First-principles data

LiHS [Ama2]
functional: r2SCAN+rVV10
net spin moment: 0.00 μB per atom

cesium cadmium fluoride CsCdF₃ [P6₃/mmc]
functional: r2SCAN
net spin moment: 0.00 μB per atom

NaCdBi [F-43m]
functional: r2SCAN
net spin moment: 0.00 μB per atom

potassium thallium chloride K₃Tl₂Cl₅ [P4/mmm]
functional: r2SCAN+rVV10
net spin moment: 0.00 μB per atom